## orthorhombic AgCuNi₂F₈ in Cmmm
r2SCAN+U results
site moments (Ag): -0.41 μB
site moments (Cu): -0.93 μB
site moments (Ni): 1.72 μB

## orthorhombic Y₄GeO₈ in Pnma
DFT (r2SCAN) results
mean Bader basin volume (Y): 12.6 Å³
mean Bader basin volume (Ge): 8.3 Å³
mean Bader basin volume (O): 14.6 Å³

## tetragonal NiRh₄Zn₂Ge in P4/mmm
DFT (r2SCAN) results
interband ε2 (3 eV): 15
interband ε2 (5 eV): 6.2

## monoclinic Rb₂NaAl₂(PO₄)₃ in P2₁/c
DFT (r2SCAN) results
mean Bader basin volume (Rb): 26.3 Å³
mean Bader basin volume (Na): 8.4 Å³
mean Bader basin volume (Al): 3.5 Å³
mean Bader basin volume (P): 2.7 Å³
mean Bader basin volume (O): 17.1 Å³